Compound & Case & Theory & Remark & log10 of the net rate per site in s⁻¹ at 150 °C, ignoring competing reactions & log10 of the net rate per site in s⁻¹ at 250 °C, ignoring competing reactions & log10 of the net rate per site in s⁻¹ at 350 °C, ignoring competing reactions \\
\hline
amorphous HfO2 with 6.7 OH per nm² & reaction HfCl4 → HfCl3* + Cl* at a full inhibitor layer of pinacolborane (bound by HBpin + H* → BC6H12O2* + H2; 3.3 per nm²), 1.19 nm² cell, gas at 10 Pa & transition-state theory on r2SCAN+rVV10 & not checked against measurements; from a constrained structure, not a true saddle; one patch of a glass that a learned potential made; the final products' energy is unknown; the top may be a constrained point on the way into the layer; with estimated vibrations & -34.7 & -28.3 & -23.9 \\